Simulation summary

- GaCo2Nb2Sb [I-42d]: r²SCAN mass-specific isochoric heat capacity at 298 K 0.277 J/g·K
- Cs2PbCl6 [Fm-3m]: r²SCAN with spin–orbit coupling undoped Seebeck coefficient at 900 K -689 μV K⁻¹